DFT results

compound, symmetry, case, method, remark, effective mass of electrons [m₀], observed
In2Ga3AlN6, Cm, +3% biaxial strain in the (001) plane, LDA, -, 0.11, -
Ga8P3As3Sb2, "Pm, #6", -, GLLB-SC, -, 0.06, -
hafnium diselenide, -, 2D sheet, PW91, -, 0.33, -
chromium(II) fluoride, "P21/c, #14", "uniaxially strained by +2.25% along [100], zero transverse strain", GGA-PBE, -, 2.61, -
Pb2ZrHfO6, "P4mm, #99", -, BLYP, -, 0.35, -
scandium aluminate, "R3, #146", under biaxial strain of -0.5% in the (0001) plane, LDA, "doubtful: the k-points may have missed a band edge, or a crossing of bands", 2.61, -
ordered MoSe0.5S1.5, -, "2D sheet, uniaxial strain of +1.6% parallel to the shortest primitive vector", r²SCAN, -, 0.46, -
Ga2AlAs3, "P3m1, #156", under biaxial strain of -1.5% in the (0001) plane, rSCAN, -, 0.08, -
YSc2In3N6, C2/m, -0.8% uniaxial strain along [010], GGA-PBEsol, doubtful: the gap is so narrow that the bands may be inverted, 0.08, -
1T-SnSe2, P-3m1, +3.6% shear strain between [1-100] and [0001], r2SCAN+D3(BJ), doubtful, 0.33, "unstrained SnSe2 (trigonal, P-3m1): electron mass = 2.9 m_e (density-of-states)"
RbTlBi2O4, "C2, #5", -2% uniaxial strain parallel to [100], PBE+D3(BJ), "doubtful: the k-points may have missed a band edge, or a crossing of bands", 0.65, -
alpha-sodium aluminate, -, "uniaxially strained by +1% along [1-100], zero transverse strain", GGA-PBE, -, 0.38, -
BaSrHf2O6, "P4/mmm, #123", +2% uniaxial strain parallel to [110], GGA-PBE, "doubtful: the cells may differ in a second way, such as a distortion that only some of them made, so their differences needn't come from the stated change", 0.50, -
MgZn7Te8, Pm, +2.4% uniaxial strain along [100], GGA-PBEsol, -, 0.10, -
CaSc2HfO6, R32, -, GGA-PBE, -, 0.54, -
Ag5NS4Cl2, "Amm2, #38", -, GGA-PBE, -, 0.24, -